Computed values

formula	space group	case	method	result
hexagonal AgAuGa2O4	P-6m2, no. 187	600 K	r2SCAN meta-GGA	κL,a 8.7 W/mK; lattice thermal conductivity along [010] 8.7 W/mK; κph ∥ c 7.8 W/mK
SrCu2GeSe4	Ama2	at 300 K	r2SCAN meta-GGA	a-axis lattice thermal conductivity of a single 100 nm grain 1.1 W/mK; single-grain lattice thermal conductivity κl (b axis, 100 nm grain) 0.77 W/mK; intragrain lattice thermal conductivity along c for a grain size of 100 nm 0.99 W/mK
tetragonal Ag2MgSnS4	P-42m, no. 111	-	r2SCAN meta-GGA	Ag c-axis RMS displacement at 298 K 0.169 Å; Ag RMS displacement ⊥ c at 298 K 0.201 Å; Mg c-axis RMS displacement at 298 K 0.140 Å; Mg RMS displacement ⊥ c at 298 K 0.124 Å; Sn c-axis RMS displacement at 298 K 0.111 Å; Sn RMS displacement ⊥ c at 298 K 0.109 Å
YMgCu4	F-43m	-	r2SCAN meta-GGA	ħω_p 4.7 eV; ⟨v_F²⟩^(1/2) 0.57 ×10⁶ m/s; electron–phonon coupling-weighted log-average phonon energy ħω_log 16 meV; coupling-weighted RMS phonon energy 18 meV; product λ⟨ω²⟩ of electron-phonon coupling strength and mean-square phonon energy 81 meV²; phonon energy at which the cumulative electron-phonon coupling λ(ω) reaches half its total 16 meV